gaseous Zr(OtBu)3 (name: tris(tert-butoxo)zirconium) was studied in ωB97M-V//ωB97X-D3(BJ), where its Zr 4d weight in the hole orbital created by vertical ionization equals 62 %, its Zr 5s weight in the hole orbital created by vertical ionization equals 34 % and its RMS radius of the orbital vacated by vertical ionization equals 1.7 angstrom.

Within ωB97M-V//ωB97X-D3(BJ), gaseous ZrF3 (name: zirconium trifluoride) is found to have a Zr 4d weight in the hole orbital created by vertical ionization of 61 %, a Zr 5s weight in the hole orbital created by vertical ionization of 33 % and an RMS radius of the orbital vacated by vertical ionization of 1.6 angstrom.